Simulation summary

a-WO3, cobalt substitutional on tungsten
functional: hybrid DFT (HSE06)
remark: this method missed its lab check; a learned potential made the glass; only 3 of 6 sites gave a value
σ[ε_vert(-1→-2) − E_VBM] over sites: 0.24 eV
σ[ε_vert(-2→-1) − E_VBM] over sites: 0.55 eV